LDA run on wurtzite AlN co-doped with Mg (8.33% of cation sites) and Ge (8.33% of cation sites), zero pressure, one Al₄₀Mg₄Ge₄N₄₈ SQS (remark: not checked against measurements) finished: lattice constant a = 3.109 Å, lattice constant c = 4.980 Å
r²SCAN run on amorphous InGaZnO4 of low density (5.53 g/cm³), In atom (bonded to 5 O; to 4 O without the defect; 3.14 Å from the defect) at interstitial H (charge -1; as a hydroxyl; nearest metals In at 2.5 Å, Ga at 2.5 Å, Ga at 2.6 Å, Zn at 2.6 Å and In at 3.1 Å) (remark: such values missed their lab check, which had only other elements; a learned potential made the glass; metals trap two of the electrons, and in HSE06 such forms are almost never as stable as charge +1; includes a lasting rearrangement of the glass) finished: quadrupole coupling C_Q of ¹¹⁵In = -188 MHz, field-gradient asymmetry η = 0.71
RPBE//r2SCAN+rVV10 run on (111) surface of silicon with one F atop every top-layer Si atom, etch step (*Si)3SiF + CF3(g) → (*Si)2SiF(CF3) + *Si• (CF3• breaking the Si-Si back bond), 1.15 nm² surface cell (remark: not checked against measurements; its electronic state is in doubt) finished: reaction energy (from the separated reactants to the product) = 0.64 eV
transition-state theory on rev-vdW-DF2//r2SCAN+rVV10 run on β-phase Si₃N₄(0001) covered by 6.0 OH and 6.0 NH per nm², dimethylbis(methylcyclopentadienyl)hafnium adsorbed, supercell area 1.50 nm², p_gas = 10 Pa (remark: not checked against measurements; the slab has a lower form) finished: log10 of the equilibrium fractional coverage by the intact molecule, ignoring reactions (250 °C) = -8.7
r2SCAN+rVV10//rev-vdW-DF2 run on reaction Mo(PhEt)* → Mo* + PhEt* on Mo(321), PhEt: ethylbenzene (remark: this method puts whole depositions too far uphill) finished: reaction energy (each species adsorbed separately) = 0.19 eV
HISS run on Si dangling bond (backed by two Si and one O) with added H near the interface of HfO2/SiO2 on Si(001), 0.5 Å into the silicon from its lower (001) interface with SiO₂ (interface 4) (remark: one site in one model; a lower structure may be missing; the same calculation in HSE06 missed its lab check) finished: passivation reaction energy (negative if exothermic) exchanging atoms with H2 molecules (Fermi level at mid-gap of Si) = -1.44 eV
PBE0-D3(BJ)//ωB97X-D3(BJ) run on the gas-phase ligand exchange RhCl(CO)2 + SiH(CH3)3 → RhH(CO)2 + SiCl(CH3)3 (remark: not checked against measurements) finished: reaction enthalpy at 298 K = -28.9 kJ/mol
r²SCAN run on Si-terminated fluorite CoSi2(111) under a monolayer of hexagonal BN, cut with its top layer 0.77 Å above the next (Co) layer, 147 Å² surface cell (remark: not checked against measurements) finished: fraction of reflected electrons that keep their in-plane wavevector = 1, fraction of electrons reflected into another band = 0.48
RPBE run on grain boundary diffusion of Pd along the Σ5 (310)[001] symmetric tilt grain boundary in fcc Au (remark: the same calculation in r2SCAN missed its lab check; may depend on the cell's width) finished: energy of the Pd interstitial or interstitialcy above the most stable state of Pd there = 0.60 eV
rev-vdW-DF2//r2SCAN+rVV10 run on bare ruthenium(0001), pyridine adsorbed, 1.01 nm² supercell (remark: this method missed its lab check on desorption) finished: molecular adsorption energy (negative if bound) = -2.39 eV
r2SCAN+rVV10 run on a-SiO₂ (normal density, bond-switching model), one N2 molecule, single-cell bottleneck in a ring containing 7 silicon and 7 oxygen atoms, center-to-nearest-atom distance 2.32 Å in the pristine glass, closest approach 2.53 Å between N and O, evaluated at the transition state (remark: the glass is a bond-switching model) finished: Bader charge of the molecule = -0.03 e, bond length in the molecule = 1.113 Å, largest displacement of an atom of the glass = 0.41 Å, strain energy of the glass = 0.43 eV
r2SCAN-D4//PBE0-D3(BJ) run on gaseous RuBr2 (remark: spin-orbit coupling is treated only roughly) finished: energy of the broken-symmetry triplet relative to the quintet = 71.8 kJ/mol
PBEsol run on Sc-Ta co-doped Pbcn Hf₀.₅Zr₀.₅O₂ (3.12 cat.% Sc, 3.12 cat.% Ta), zero pressure, one Hf₁₅Zr₁₅ScTaO₆₄ SQS (remark: not checked against measurements) finished: energy relative to the polar Pca21 phase = 76.8 meV per formula unit
PBE0-D3(BJ)//ωB97X-D3(BJ) run on reaction TaOBr₂(g) → TaOBr(g) + Br(g) (remark: not checked against measurements; a ground state's spin is unsure) finished: bond dissociation energy at 0 K = 4.54 eV
r²SCAN run on TiSi (titanium silicide) [Pnma, No. 62], freestanding 0.18-nm-thick (010)-oriented thin film, 1 monolayer (remark: this method missed its lab check on elements' work functions; partly reconstructed from the ideal cut; magnetic here, unlike the bulk, perhaps spuriously; counted from a Fermi level inside its gap) finished: work function = 4.29 eV
ωB97X-D3(BJ) run on gaseous cyclohexanone finished: C-O bond length = 1.213 Å, shortest C-C bond length = 1.520 Å, longest C-C bond length = 1.536 Å, shortest C-H bond length = 1.099 Å, longest C-H bond length = 1.106 Å
r2SCAN ΔSCF run on amorphous form of Ga₂O₃, Ga atom (neighbours O at 1.83, 1.84 and 1.87 Å; H at 1.57 Å; nearest metal Ga at 2.87 Å; 1.57 Å from the defect) at interstitial H (charge -1; as H on metal; nearest metals Ga at 1.6 Å, Ga at 1.9 Å, Ga at 2.8 Å, Ga at 2.9 Å and Ga at 2.9 Å) (remark: not checked against measurements; a learned potential made the glass; usually not the lowest form at this charge; without the cell's charged background, about 0.2 eV higher per unit of positive charge) finished: core-level Ga 2p binding-energy shift (relative to its element's mean in the defect-free film) = -0.11 eV
r2SCAN+rVV10 run on clean (111) surface of rhodium, C atom (bonded to H and 2 C, and to Rh of the surface; one of 5 alike) of intact adsorbed aniline, adsorbed at an areal density of 1.01/nm² finished: bond length C-H = 1.09 Å, shortest bond length C-C = 1.43 Å, longest bond length C-C = 1.46 Å, bond length C-Rh (to the surface) = 2.17 Å, height above the adsorbate-free surface's top heavy atom = 2.2 Å
optB88-vdW//rev-vdW-DF2 run on the reaction Ir(CH3C(O)CHC(CH2)O)(CO)2* → Ir(CO)2* + CH3C(O)CHC(CH2)O* on Si-terminated IrSi(011) (axes b < a < c) (remark: this method puts whole depositions too far uphill; a bond is so stretched that an adsorbate may be little more than its pieces) finished: reaction energy (each species adsorbed separately) = -1.13 eV
optB88-vdW//rev-vdW-DF2 run on CHCHO(ads) → C₂H₂(ads) + O(ads) on the Ir(211) surface (remark: the same calculation in rev-vdW-DF2 missed its lab check) finished: activation barrier from the adsorbed reactant = 1.05 eV
r²SCAN run on GaAs (gallium arsenide), Zn interstitial defect, at the energy minimum of the migration path (remark: this method missed its lab check) finished: isotropic principal value of the elastic dipole (positive if it expands the crystal) (charge +2, Fermi level at the valence band top) = 8.5 eV
rev-vdW-DF2//r2SCAN+rVV10 run on HF/a-HfO₂ (coverage 2.5 nm⁻², clean starting surface), removal of one surface atom as H2O(g), 1.20 nm² surface cell (remark: not checked against measurements; a rebuilt layer, which a real surface needn't reach; an upper bound; one patch of a glass that a learned potential made) finished: removal energy (at the easiest site found, with any ligands taken from the surface) = 2.07 eV
ωB97X-D3(BJ) run on gas-phase reaction MoO2Br2 + B(OH)(OSiH3)2 → MoO2(OB(OSiH3)2)Br + HBr, second reactant: a molecular model of boron's hydroxyl; surface modeled: silica finished: Mo-O distance (new bond in the first product) = 1.89 Å, Mo-O Mayer bond order (new bond in the first product) = 0.81, Hirshfeld charge on the Mo in the first product = 0.94 e, H-Br distance (new bond in the second product) = 1.42 Å, H-Br Mayer bond order (new bond in the second product) = 0.99
ωB97M(2)//PBE0-D3(BJ) run on gas-phase reaction SiH2I2 + HF → SiH2FI + HI finished: reaction enthalpy at 298 K = -51.5 kJ/mol